First-principles data

According to harmonic transition-state theory on rev-vdW-DF2, the reaction BHCl* → BH* + Cl* on Cu(111) (remark: this method missed its lab check on barriers) has a log10 of the forward rate constant in s⁻¹ at 200 °C of 7.7, a log10 of the forward rate constant in s⁻¹ at 300 °C of 8.6, a log10 of the forward rate constant in s⁻¹ at 400 °C of 9.2 and a log10 of the reverse reaction rate per site in s⁻¹ at unit coverages and 300 °C of 9.1.
According to harmonic transition-state theory on r²SCAN+rVV10//rev-vdW-DF2, the reaction N2* → 2 N* on Al-terminated θ-CuAl2(001) (remark: the same calculation in rev-vdW-DF2 missed its lab check on barriers; the surface itself rearranges) has a log10 of the forward rate constant in s⁻¹ at 200 °C of 6.4, a log10 of the forward rate constant in s⁻¹ at 300 °C of 7.5 and a log10 of the forward rate constant in s⁻¹ at 400 °C of 8.4.
At the harmonic transition-state theory on r²SCAN+rVV10//rev-vdW-DF2 level, the reaction SiCl3F* → SiCl3* + F* on Co/Si-terminated CoSi(100) (remark: the same calculation in rev-vdW-DF2 missed its lab check on barriers; DFT didn't follow the whole path; the slab's lower magnetic state isn't used) shows a log10 of the forward rate constant in s⁻¹ at 200 °C of 8.5, a log10 of the forward rate constant in s⁻¹ at 300 °C of 9.2, a log10 of the forward rate constant in s⁻¹ at 400 °C of 9.7, a log10 of the reverse reaction rate per site in s⁻¹ at unit coverages and 300 °C of 2.8 and a log10 of the reaction probability per gas-surface collision at 300 °C of -1.5.
At the harmonic transition-state theory on RPBE//rev-vdW-DF2 level, CH<sub>3</sub>C(CH)CH<sub>2</sub>(a) → CH<sub>2</sub>C(CH)CH<sub>2</sub>(a) + H(a) on the Ru(10-15) facet shows a log10 of the forward rate constant in s⁻¹ at 200 °C of 10.2, a log10 of the forward rate constant in s⁻¹ at 300 °C of 10.6, a log10 of the forward rate constant in s⁻¹ at 400 °C of 10.9 and a log10 of the reverse reaction rate per site in s⁻¹ at unit coverages and 300 °C of 6.6.
At the harmonic transition-state theory on r²SCAN+rVV10//rev-vdW-DF2 level, the reaction Al(CH3)* + H* → Al* + CH4* on Al-terminated Al3Ta(110) (remark: the same calculation in rev-vdW-DF2 missed its lab check on barriers; a lower minimum lies just before the saddle) shows a base-10 logarithm of the per-site forward rate constant in s⁻¹ at 200 °C and unit coverages of -3.3, a base-10 logarithm of the per-site forward rate constant in s⁻¹ at 300 °C and unit coverages of -0.5 and a base-10 logarithm of the per-site forward rate constant in s⁻¹ at 400 °C and unit coverages of 1.4.
According to harmonic transition-state theory on RPBE//rev-vdW-DF2, the dissociation step cyclo[C(CH<sub>2</sub>CH<sub>3</sub>)(SiH)CHCHCHCH]_ads → CpEt_ads + SiH_ads on the NiSi<sub>2</sub>(111) slab terminated by Si (remark: no saddle, as the path falls straight to the products) has a log10 of the forward rate constant in s⁻¹ at 200 °C of 10.6, a log10 of the forward rate constant in s⁻¹ at 300 °C of 11.2, a log10 of the forward rate constant in s⁻¹ at 400 °C of 11.6 and a log10 of the reverse reaction rate per site in s⁻¹ at unit coverages and 300 °C of 8.5.
At the harmonic transition-state theory on optB88-vdW//rev-vdW-DF2 level, the surface reaction SiH<sub>3</sub>SiH<sub>2</sub>SiH<sub>2</sub>(ad) → SiH<sub>2</sub>SiH<sub>2</sub>(ad) + SiH<sub>3</sub>(ad) on Si-terminated MoSi<sub>2</sub>(10-11) (hexagonal phase) (remark: the same calculation in rev-vdW-DF2 missed its lab check on barriers; a bond is so stretched that an adsorbate may be little more than its pieces; only an estimate, as no saddle converged; further bonds break past the saddle) shows a log10 of the forward rate constant in s⁻¹ at 200 °C of 3.9, a log10 of the forward rate constant in s⁻¹ at 300 °C of 5.4 and a log10 of the forward rate constant in s⁻¹ at 400 °C of 6.5.
According to harmonic transition-state theory on rev-vdW-DF2, OH* dissociation to H* and O* on the Mo(321) surface (remark: this method missed its lab check on barriers) has a log10 of the forward rate constant in s⁻¹ at 200 °C of 5.7, a log10 of the forward rate constant in s⁻¹ at 300 °C of 7.0, a log10 of the forward rate constant in s⁻¹ at 400 °C of 7.8 and a log10 of the reverse reaction rate per site in s⁻¹ at unit coverages and 300 °C of -0.5.
At the harmonic transition-state theory on optB88-vdW//rev-vdW-DF2 level, the reaction Ta(N(CH3)2)* → Ta(CH3NCH2)* + H* on Si-terminated TaSi2(10-12) (remark: the same calculation in rev-vdW-DF2 missed its lab check on barriers; the barrier may be too low, as DFT didn't follow the whole path) shows a log10 of the forward rate constant in s⁻¹ at 200 °C of 2.4, a log10 of the forward rate constant in s⁻¹ at 300 °C of 4.2, a log10 of the forward rate constant in s⁻¹ at 400 °C of 5.4 and a log10 of the reverse reaction rate per site in s⁻¹ at unit coverages and 300 °C of 5.7.
According to harmonic transition-state theory on optB88-vdW//rev-vdW-DF2, *SiI<sub>2</sub>CH<sub>3</sub> → *CH<sub>3</sub> + *SiI<sub>2</sub> on the Si-terminated (111) facet of C54-TiSi<sub>2</sub> (remark: the same calculation in rev-vdW-DF2 missed its lab check on barriers) has a log10 of the forward rate constant in s⁻¹ at 200 °C of 2.1, a log10 of the forward rate constant in s⁻¹ at 300 °C of 4.0, a log10 of the forward rate constant in s⁻¹ at 400 °C of 5.3 and a log10 of the reverse reaction rate per site in s⁻¹ at unit coverages and 300 °C of 7.2.
According to harmonic transition-state theory on r²SCAN+rVV10//rev-vdW-DF2, CH<sub>3</sub>C* → CH<sub>2</sub>C* + H* on Al/Ir-terminated IrAl(110) (remark: the same calculation in rev-vdW-DF2 missed its lab check on barriers) has a log10 of the forward rate constant in s⁻¹ at 200 °C of 4.3, a log10 of the forward rate constant in s⁻¹ at 300 °C of 5.6, a log10 of the forward rate constant in s⁻¹ at 400 °C of 6.5 and a log10 of the reverse reaction rate per site in s⁻¹ at unit coverages and 300 °C of 5.1.
According to harmonic transition-state theory on optB88-vdW//rev-vdW-DF2, the transfer of one fluorine atom from adsorbed Mo(NH<sub>2</sub>)F<sub>3</sub> to the Mo/N-terminated β-Mo<sub>2</sub>N(001) surface to leave adsorbed Mo(NH<sub>2</sub>)F<sub>2</sub> (remark: the same calculation in rev-vdW-DF2 missed its lab check on barriers; an earlier saddle may be higher) has a log10 of the forward rate constant in s⁻¹ at 200 °C of 3.8, a log10 of the forward rate constant in s⁻¹ at 300 °C of 5.5, a log10 of the forward rate constant in s⁻¹ at 400 °C of 6.7 and a log10 of the reverse reaction rate per site in s⁻¹ at unit coverages and 300 °C of 8.3.